First-principles data

RPBE//rev-vdW-DF2 predicts that the reaction RhO(EtCp)* → RhO* + (EtCp)* on Rh(100) (remark: a bond is so stretched that an adsorbate may be little more than its pieces; further bonds break past the saddle) has an activation barrier from the adsorbed reactant of 0.57 eV.